Computed values

* amorphous TiSi2O6 network, reaction Ti-O + NH3 → Ti-NH2 + H-O of one molecule with one Ti-O bond, at one 2.18 Å bond picked for a low product, with the attacked Ti bonded to 6 O, and the leaving O to 3 Ti at angles of 92° and 98° to the bond: transition-state theory on r2SCAN+rVV10 (remark: not checked against measurements; a learned potential made the glass; other bonds change too; the search is unsure in glasses with a metal; no tunnelling or back reaction) reaction rate per bond at 400 °C in equilibrium with a gas reservoir at 1 bar (log10 of the value in s⁻¹) 3.7, reaction rate per bond at 900 °C in equilibrium with a gas reservoir at 1 bar (log10 of the value in s⁻¹) 4.3
* amorphous InGaZnO4, reaction Ga-O + CH3OH → Ga-OCH3 + H-O of one molecule with one Ga-O bond, at one 1.84 Å bond picked for a low product, with the attacked Ga bonded to 4 O, and the leaving O to 2 Ga and 1 Zn at angles of 111° and 123° to the bond: transition-state theory on r2SCAN+rVV10 (remark: not checked against measurements; a learned potential made the glass; other bonds change too; the search is unsure in glasses with a metal; rough, as the saddle's unstable mode wasn't resolved; no tunnelling or back reaction) reaction rate per bond at 400 °C in equilibrium with a gas reservoir at 1 bar (log10 of the value in s⁻¹) -5.9, reaction rate per bond at 900 °C in equilibrium with a gas reservoir at 1 bar (log10 of the value in s⁻¹) -1.9
* amorphous In2O3, reaction In-O + NH3 → In-NH2 + H-O of one molecule with one In-O bond, at one 2.24 Å bond picked as typical, with the attacked In bonded to 6 O, and the leaving O to 4 In at angles of 99°, 100° and 103° to the bond: transition-state theory on r2SCAN+rVV10 (remark: not checked against measurements; a learned potential made the glass; other bonds change too; the search is unsure in glasses with a metal; rough, as the saddle's unstable mode wasn't resolved; the attacked bond doesn't fully break; includes a lasting rearrangement of the glass; no tunnelling or back reaction) reaction rate per bond at 400 °C in equilibrium with a gas reservoir at 1 bar (log10 of the value in s⁻¹) -17.3, reaction rate per bond at 900 °C in equilibrium with a gas reservoir at 1 bar (log10 of the value in s⁻¹) -8.0
* amorphous GeS2, reaction S-S + H2 → S-H + H-S of one molecule with one S-S bond, at one 2.05 Å bond picked for a low transition state and as typical, with the attacked S bonded to 1 S and 1 Ge, and the leaving S to 1 S and 1 Ge at an angle of 100° to the bond: transition-state theory on r2SCAN+rVV10 (remark: not checked against measurements; a learned potential made the glass; other bonds change too; includes a lasting rearrangement of the glass; no tunnelling or back reaction) reaction rate per bond at 400 °C in equilibrium with a gas reservoir at 1 bar (log10 of the value in s⁻¹) -9.4, reaction rate per bond at 900 °C in equilibrium with a gas reservoir at 1 bar (log10 of the value in s⁻¹) -2.5